According to transition-state theory on rev-vdW-DF2//r2SCAN+rVV10, the reaction Mo(CO)6 → Mo(CO)5* + CO* at a full inhibitor layer of trimethoxy(propyl)silane (bound by Si(nPr)(OMe)3 → SiC5H13O2* + CH2O* + ½ H2; 2.0 per nm²), less one molecule per cell, on bare molybdenum(110) (A = 1.54 nm², P = 10 Pa) (remark: not checked against measurements; from a constrained structure, not a true saddle; the inhibitors move aside, over an unknown barrier; with estimated vibrations) has a log10 of the net rate per site in s⁻¹, ignoring competing reactions (150 °C) of 4.1, a log10 of the net rate per site in s⁻¹, ignoring competing reactions (250 °C) of 3.9 and a log10 of the net rate per site in s⁻¹, ignoring competing reactions (350 °C) of 3.7.

According to transition-state theory on optB88-vdW//r2SCAN+rVV10, the reaction [C4H12NSi]* + Ru(C6H6)(chd) → [C4H12NSi]Ru(C6H6)* + chd (Ru(C6H6)(chd) = (benzene)(1,3-cyclohexadiene)ruthenium) at a full inhibitor layer of bis(dimethylamino)dimethylsilane (bound by SiMe2(NMe2)2 + H* → SiC4H12N* + C2H7N; 0.7 per nm²) on methylated amorphous SiO2 as a model for SiOCH, with 2.8 Si–CH3 nm⁻² and 1.4 OH nm⁻² (A = 1.45 nm², P = 10 Pa) (remark: not checked against measurements; from a constrained structure, not a true saddle; one patch of a glass that a learned potential made; the products lie above the transition state; the slab may have a lower form; with estimated vibrations) has a log10 of the net rate per site in s⁻¹, ignoring competing reactions (150 °C) of -22.3, a log10 of the net rate per site in s⁻¹, ignoring competing reactions (250 °C) of -17.8 and a log10 of the net rate per site in s⁻¹, ignoring competing reactions (350 °C) of -15.0.